First-principles data

LiLaRu₂O₆ [P4/mmm] was studied in DFT-r2SCAN, where its volumetric mass density equals 6.208 g/cm^3, its mean nearest-neighbour distance equals 2.085 Å, its cell parameter a equals 3.956 Å, its unit-cell edge length c equals 7.589 Å and its avg. NN distance at the Li site (12 neighbors) equals 2.841 Å. Within DFT-r2SCAN, NiIrSn₈ [C222] is found to have a volumetric mass density of 8.696 g/cm^3, a mean nearest-neighbour distance of 2.720 Å, a cell parameter a of 6.333 Å, a b lattice parameter of 11.53 Å, a unit-cell edge length c of 6.281 Å and an avg. NN distance at the Ir site (8 neighbors) of 2.762 Å.